Crystal & Space group & Case & Functional & Remark & Result \\
\hline
PdInF6 & P-1 & - & DFT (PBEsol) & doubtful: the average over energy may be far from the value at the Fermi level itself, and can even change the other way & DOS near EF (about ±0.2 eV) 0.592 states/eV per atom \\
RbCrSe2 & C2/c, monoclinic & - & DFT (PBEsol) & - & formation enthalpy -0.70 eV/atom \\
BaMoS4 & I41/a, tetragonal & +2.4% biaxial strain in the (001) plane, other dimensions held & HSE06 hybrid DFT & - & calculated lowest direct bandgap 2.061 eV; elastic strain energy 6.177 meV per atom; mean in-plane stress σ∥ (positive = tensile) 1.463 GPa \\
Mn2Ir4InAl & P4/mmm, tetragonal & - & rVV10 & - & mean atomic volume 15.1 Å3/atom \\
Ti3VNi4 & P4/mmm, tetragonal & - & MACE-MPA-0 (machine-learned potential) & - & formation enthalpy -0.25 eV/atom \\
Ca4Hf3TiO11 & Pm & on the lattice of Sr4Hf3TiO11 & HSE06 hybrid DFT & - & calculated lowest direct bandgap 1.341 eV \\
MnFePtNi & Imm2, orthorhombic & - & DFT (PBEsol) & - & formation enthalpy -0.11 eV/atom \\
In2Al4N3As3 & P3m1 & - & WC & - & DOS near EF (about ±0.4 eV) 0.096 states/eV per atom \\